Formula & Space group & System & Method & Remark & Result \\
\hline
Fe5Al3 & Cmmm & -0.75% uniaxial strain along [001] & HISS & doubtful: the cells may be in different spin or electronic states, so their differences needn't come from the stated change & electronic DOS in a window of about ±0.2 eV centered on the Fermi energy 0.244 states/eV per atom; degree of spin polarisation around EF -5.15 %; maximum site-projected spin moment 3.034 Bohr magnetons \\
TaPtS2Se2 & P2/m & at 2 GPa & HSE06+D3(BJ) & - & electronic DOS in a window of about ±0.2 eV centered on the Fermi energy 0.346 states/eV per atom \\
TiNbGaC & No. 187 & - & DFT (r2SCAN) & - & electronic DOS in a window of about ±0.2 eV centered on the Fermi energy 0.295 states/eV per atom; shear modulus (VRH average) 116.1 GPa; E_VRH 284.7 GPa; single-crystal elastic constant C11 325.5 GPa; single-crystal elastic constant C12 100.1 GPa; single-crystal elastic constant C13 105.3 GPa \\
Cr₂C (dichromium carbide) & No. 140 & - & MS1 & - & electronic DOS in a window of about ±0.2 eV centered on the Fermi energy 0.705 states/eV per atom \\